Calculated properties

With rev-vdW-DF2, we obtain for Ru(Me-amd)2(CO)2 adsorbed on Ru(0001) precovered with 15.7 Zn per nm² (1.59 nm² cell, Me-amd: N,N'-dimethylacetamidinate) a longest Ru–N bond in the adsorbed species of 2.14 angstrom, a longest C–N bond in the adsorbed species of 1.44 angstrom, an adsorbate C–C bond length of 1.50 angstrom, a longest Ru–C bond in the adsorbed species of 1.87 angstrom and a longest C–O bond in the adsorbed species of 1.17 angstrom.